formula & space group & method & remark & ΔH_mix relative to TiIrGe (P-6m2) and TiIrSi (P-6m2) [meV/atom] \\
\hline
Ti2Ir2SiGe & P-6m2 & RPA@r2SCAN & doubtful: the cell and its end members may not have kept one structure & 1.480 \\